## CaAg2S2 (I41/amd)
HSE results
calculated direct band gap: 2.74 eV

## monoclinic CoIr2S5 (cobalt iridium sulfide) (#11)
r²SCAN+rVV10 results
volume: 16.9 Å³ per atom

## monoclinic LaTiSbS6 (#11), non-spin-polarized
r²SCAN+rVV10 results
volume: 23.2 Å³ per atom

## Ca3Cu10N6 (P4/mmm)
the learned potential PET-MAD, at its own relaxed structure and not DFT's results
equilibrium volume predicted by a machine-learned interatomic potential: 12.35 Å³ per atom
E_f (MLIP energies, MLIP-relaxed geometries): -0.182 eV/atom
formation energy with respect to competing phases, with relaxations and energies from the same ML interatomic potential: 129 meV per atom

## orthorhombic Ta12Mn12C5 (tantalum manganese carbide) (#44)
r²SCAN results
mass per unit volume: 12.05 g/cm^3
ΔE vs. competing phases: 72 meV per atom
cohesive energy E_c: 6.25 eV/atom
density of states at the Fermi level: 0.41 per eV per atom

## NiHf2O5 (P-1)
r²SCAN+U results
ΔE_f: -3.18 eV/atom

## tetragonal iron(II) molybdate (FeMoO4) (#109)
r²SCAN+U results
magnetisation μ₀M with spins free to rotate: 0.00 T
E_FM − E_min (minimum over collinear and non-collinear orders): 111 meV per magnetic atom

## orthorhombic Cr2Cu5Ga3 intermetallic (#47)
r²SCAN results
calculated VBM–CBM gap: 0.00 eV

## orthorhombic Cr6B (chromium boride) (#63)
r²SCAN results
ΔE_f: -0.09 eV/atom

## cubic PaSc3Ir4Sb4 (protactinium scandium iridium antimonide) (#215), (110)-oriented surface
r²SCAN results
surface formation energy: 1.26 J/m^2

## ScAg2Sn (Cmcm)
r²SCAN results
volume: 20.5 Å³ per atom

## hexagonal NbVN2 (niobium vanadium nitride) (#194), double counting: fixed, bands: pbesol, kelvin: 600
PBEsol+DMFT at 600 K with a fixed double counting results
spectral weight on magnetic ions normalised to the total at the poorer edge of the DMFT energy gap, assigned 0 if there is no gap or a broad band sets it: 0.00 %